r2SCAN+U predicts that a (021) slab of tungsten trioxide (Cc) (remark: may be polar) has a surface energy of 0.74 J/m2.